1. Al-substituted rutile TiO₂ (8-f.u. supercell, 2 Al_Ti, 1 oxygen vacancy), lowest arrangement found, (100) film at -1% biaxial strain, space group P1: r2SCAN+rVV10 (remark: not checked against measurements) mean bond distance around Al 1.868 Å, minimum first-shell bond length R_min of Al 1.776 Å, effective coordination number (ECoN) of Al 5.4, maximum deviation of aluminum from its ideal crystallographic position 0.28 Å, mean bond distance around Ti 1.922 Å, minimum first-shell bond length R_min of Ti 1.746 Å
2. 180° domain wall on the (314̄0) plane in wurtzite AlN, an IDB* with a kink every 3½ cells, whose step moves those kinks, at -4% biaxial strain across the polar axis: r2SCAN+rVV10 mean Al bond length inside a domain 1.851 Å, avg. Al bond length, DW region 1.840 Å, average Al bond length at the saddle point of domain-wall motion 1.838 Å